## CdMgSSe (space group #160)
PET-OMat-S (machine-learned potential) results
ΔHf: -0.98 eV per atom

## CBr3F (space group Pnma)
r2SCAN+D3(BJ)+SOC results
ΔHf: -0.50 eV per atom

## BaSrCrSnO6 (space group #216)
r2SCAN results
ΔHf: -2.52 eV per atom

## NaZnBiSb (space group I4/mmm)
PET-OMat-S (machine-learned potential) results
ΔHf: -0.13 eV per atom

## SnTe3 (space group P4/nmm), started as P21/m
LDA results
ΔHf: -0.10 eV per atom

## Ga3Sc5N7P (space group #156)
LDA results
remark: doubtful: it includes the strain energy of another functional's geometry
ΔHf: -1.25 eV per atom

## Ti4PtNiAl6 (space group #44)
HSE06 results
ΔHf: -0.59 eV per atom

## VNi5Cu2 (space group #139)
PBEsol results
ΔHf: -0.13 eV per atom

## Na2MgHgF6 (space group #146), ordered, space group R3, 46% unlike pairs
rMS-RPBEl results
remark: doubtful: it includes the strain energy of another functional's geometry
ΔHf: -2.39 eV per atom

## ZrSPo (space group #62)
rev-vdW-DF2 results
remark: doubtful: it includes the strain energy of another functional's geometry
ΔHf: -1.15 eV per atom

## Ga3SbN2As2 (space group #6)
r2SCAN results
ΔHf: -0.13 eV per atom

## NbNi2Rh3Al2 (space group #156)
vdW-DF-cx results
remark: doubtful: it includes the strain energy of another functional's geometry
ΔHf: -0.40 eV per atom

## HfCd (space group #129)
PBEsol results
ΔHf: -0.11 eV per atom

## Mo2ReSnS8 (space group Pm)
r2SCAN results
remark: doubtful: it includes the strain energy of another functional's geometry
ΔHf: -0.52 eV per atom

## Li3PO4 (space group #62)
LDA results
remark: doubtful: it includes the strain energy of another functional's geometry
ΔHf: -2.72 eV per atom
experimental value: Li3PO4 (phase not stated): formation enthalpy = -2095.8 kJ/mol (298.15 K)

## Zr6CuSn (space group #200)
r2SCAN results
ΔHf: -0.20 eV per atom

## TaV2C2 (space group Cmc21)
LDA results
remark: doubtful: it includes the strain energy of another functional's geometry
ΔHf: -0.53 eV per atom

## La2FeO4 (space group I4/mmm)
PBEsol results
ΔHf: -2.78 eV per atom

## Co3Al2 (space group #166)
r2SCAN results
remark: doubtful: it includes the strain energy of another functional's geometry
ΔHf: -0.19 eV per atom

## CoRh3Bi4S4 (space group #146)
r2SCAN results
ΔHf: -0.42 eV per atom

## Bi4SeS2 (space group R-3m)
LDA results
remark: doubtful: it includes the strain energy of another functional's geometry
ΔHf: -0.24 eV per atom

## Cu3Au-type Pd3Sn
vdW-DF-C09 results
ΔHf: -0.51 eV per atom

## Zr3W2 (space group I4/mmm)
r2SCAN results
ΔHf: 0.23 eV per atom

## Li4Pb2S5O (space group #8)
r2SCAN results
ΔHf: -0.94 eV per atom